wurtzite GaN (space group P63mc), Be on Ga's site next to S on N's site, charge 0, atom: S with 1 Be at 2.14 Å and 3 Ga at 2.24 to 2.25 Å, part of the defect
functional: PBEsol ΔSCF on r2SCAN geometries
remark: such values missed their lab check, which had only other elements
ΔEB(S 2p) relative to S_N (q = +1): -0.70 eV